crystal, method, remark, harmonic Gibbs free energy of adsorption at 10 Pa and 200 °C [eV], harmonic Gibbs free energy of adsorption at 10 Pa and 300 °C [eV], harmonic Gibbs free energy of adsorption at 10 Pa and 400 °C [eV]
CH₃CH(CH₃)OH on the Si/Ti-terminated C54 TiSi₂(131) surface (a < b < c setting), RPBE//rev-vdW-DF2, the same calculation in rev-vdW-DF2 missed its lab check on binding energies, 0.46, 0.71, 0.95